cubic NaBa2AmO6 (space group Fm-3m)
functional: r²SCAN shifted to the HSE06 gap+SOC
onset of direct absorption at 10 per μm: 4.63 eV
direct absorption at 589 nm: 0.00 per μm
efficiency of an ideal solar cell 0.5 μm thick by direct absorption: 0.1 %

cubic Rb4CaCd3Cl12 (space group Im-3m)
functional: r²SCAN+rVV10 shifted to the HSE06 gap
onset of direct absorption at 10 per μm: 5.62 eV
direct absorption at 589 nm: 0.00 per μm
efficiency of an ideal solar cell 0.5 μm thick by direct absorption: 0.0 %

CdZrF6 (space group Fm-3m)
functional: r²SCAN shifted to the HSE06 gap
onset of direct absorption at 10 per μm: 8.96 eV
direct absorption at 589 nm: 0.00 per μm
efficiency of an ideal solar cell 0.5 μm thick by direct absorption: 0.0 %

cubic Rb2NpZrO6 (space group Fm-3m)
functional: r²SCAN shifted to the HSE06 gap
onset of direct absorption at 10 per μm: 4.15 eV
direct absorption at 589 nm: 0.00 per μm
efficiency of an ideal solar cell 0.5 μm thick by direct absorption: 0.0 %

LiInCr4O8 (space group F-43m)
functional: r²SCAN+U shifted to the HSE06 gap
onset of direct absorption at 10 per μm: 4.67 eV
direct absorption at 589 nm: 0.00 per μm
efficiency of an ideal solar cell 0.5 μm thick by direct absorption: 0.0 %

tetragonal BaSmFe2O5 (space group P4/mmm)
functional: r²SCAN+U shifted to the HSE06 gap
onset of direct absorption at 10 per μm: 1.65 eV
efficiency of an ideal solar cell 0.5 μm thick by direct absorption: 27.2 %

eulytine-type Bi4Ge3O12
functional: r²SCAN shifted to the HSE06 gap
onset of direct absorption at 10 per μm: 5.18 eV
direct absorption at 589 nm: 0.00 per μm
efficiency of an ideal solar cell 0.5 μm thick by direct absorption: 0.0 %

cubic Cs2KMoBr6 (space group Fm-3m)
functional: r²SCAN+U+rVV10 shifted to the HSE06 gap
onset of direct absorption at 10 per μm: 4.47 eV
direct absorption at 589 nm: 0.00 per μm
efficiency of an ideal solar cell 0.5 μm thick by direct absorption: 0.1 %